DFT results

* gas-phase dissociative ionization e⁻ + nPrCOOH → CH2C(O)OH⁺ (rearranged) + C2H5 + 2 e⁻, parent molecule: butyric acid: r2SCAN-D4//ωB97X-D3(BJ) thermochemical threshold energy at 0 K 11.68 eV